At the r2SCAN with HSE06 band edges level, interstitial Cr in cubic Sc2O3 (Ia-3) (remark: a lower state may be missing; a further charge may be stable; a charge may not be stable; the carriers may be the host's own) shows a most positive thermodynamically stable charge state of 5 e.
According to r2SCAN with HSE06 band edges, Cr on Nb's site in B-Nb2O5 (C2/c) (remark: this method missed its lab check) has a most positive thermodynamically stable charge state of 1 e and a lowest stable defect charge state of -2 e.
According to r2SCAN with HSE06 band edges, a Ti dopant on an In site in Al7InN8 (Cm) (alloy with ordered site occupancies) (remark: a further charge may be stable; this method missed its lab check) has a most positive thermodynamically stable charge state of 1 e and a lowest stable defect charge state of 0.00 e.
According to r2SCAN with HSE06 band edges, Pt on Zn's site in ZnInGaO4 (R3m) (remark: a further charge may be stable) has a most positive thermodynamically stable charge state of 3 e and a lowest stable defect charge state of 0.00 e.
At the r2SCAN with HSE06 band edges level, interstitial Ag in C (Fd-3m) (remark: a lower state may be missing; a further charge may be stable) shows a most positive thermodynamically stable charge state of 1 e and a lowest stable defect charge state of -1 e.
According to HSE06, a Cl dopant on a S site in 2H-WS2 (P63/mmc) (remark: this method missed its lab check) has a most positive thermodynamically stable charge state of 1 e.
At the r2SCAN with HSE06 band edges level, interstitial As in monoclinic ZrO2 (P21/c) (remark: a lower state may be missing) shows a most positive thermodynamically stable charge state of 5 e and a lowest stable defect charge state of -3 e.
According to HSE06, a Mg dopant on a Si site in 3C-SiC (F-43m) has a most positive thermodynamically stable charge state of 1 e and a lowest stable defect charge state of -2 e.
At the DD-RSH-CAM level, Si on O's site in rutile GeO2 (P42/mnm) (remark: a further charge may be stable) shows a most positive thermodynamically stable charge state of 4 e and a lowest stable defect charge state of 0.00 e.
At the HSE06 level, a Na dopant on a Ti site in cubic TiSrO3 shows a most positive thermodynamically stable charge state of 0.00 e and a lowest stable defect charge state of -3 e.
According to HSE06, a B dopant on an O site in cuprite (Cu2O) has a most positive thermodynamically stable charge state of 1 e and a lowest stable defect charge state of -1 e.
According to r2SCAN with HSE06 band edges, Mg on Ga's site in zinc-blende GaP (F-43m) (remark: this method missed its lab check) has a most positive thermodynamically stable charge state of 0.00 e and a lowest stable defect charge state of -1 e.
According to HSE06, a Zn dopant on an Al site in Al7GaN8 (Cm) (alloy with ordered site occupancy, 2a crystallographic site with 4 adjacent nitrogen atoms, 1.90 Å away on average) (remark: a further charge may be stable; not checked against measurements) has a most positive thermodynamically stable charge state of 0.00 e and a lowest stable defect charge state of -1 e.
According to r2SCAN with HSE06 band edges, Hf on Al's site in CuAu-ordered GaAlAs2 (P-4m2) (an ordered alloy) (remark: this method missed its lab check) has a most positive thermodynamically stable charge state of 1 e and a lowest stable defect charge state of 0.00 e.
At the dielectric-dependent range-separated hybrid r2SCAN level, an adatom of Ta on free-standing monolayer 2H-WSe2 shows a maximum stable defect charge q_max of 1 e and a lowest thermodynamically stable charge state of -1 e.
At the r2SCAN with HSE06 band edges level, an Ir dopant on a Ga site in wurtzite GaN (P63mc) shows a most positive thermodynamically stable charge state of 2 e and a lowest stable defect charge state of -1 e.
At the DD-RSH-CAM level, a Mg dopant on a Li site in trigonal NbLiO3 (remark: a further charge may be stable; this method missed its lab check) shows a most positive thermodynamically stable charge state of 1 e and a lowest stable defect charge state of 0.00 e.
According to HSE06, interstitial H in zircon-type ZrSiO4 (remark: a lower state may be missing) has a most positive thermodynamically stable charge state of 1 e and a lowest stable defect charge state of -1 e.
At the r2SCAN with HSE06 band edges level, interstitial Co in wurtzite InN (P63mc) (remark: a lower state may be missing; a charge may not be stable; a further charge may be stable; this method missed its lab check) shows a most positive thermodynamically stable charge state of 3 e.
At the DD-RSH-CAM level, interstitial Cr in Al7ScN8 (Cm) (alloy with ordered site occupancies) (remark: a lower state may be missing; this method missed its lab check) shows a most positive thermodynamically stable charge state of 3 e and a lowest stable defect charge state of -1 e.
At the HSE06 level, Ga on Ba's site in tetragonal BaTiO3 (P4mm) (remark: the perfect host is probably unstable at 0 K; this method missed its lab check) shows a most positive thermodynamically stable charge state of 1 e and a lowest stable defect charge state of -1 e.
At the DD-RSH-CAM level, a N dopant on a Se site in wurtzite CdSe (P63mc) (remark: a charge may not be stable; a lower state may be missing; a further charge may be stable; this method missed its lab check) shows a most positive thermodynamically stable charge state of 3 e.
At the HSE06 level, Bi on Si's site in GeSi3 (P-4m2) (an ordered alloy, on the 2g site with 2 Si + 2 Ge neighbours at a mean 2.38 Å) (remark: a further charge may be stable; this method missed its lab check) shows a most positive thermodynamically stable charge state of 1 e and a lowest stable defect charge state of 0.00 e.
According to DD-RSH-CAM, interstitial Cl in greenockite (CdS) (remark: a lower state may be missing; this method missed its lab check) has a most positive thermodynamically stable charge state of 1 e and a lowest stable defect charge state of -1 e.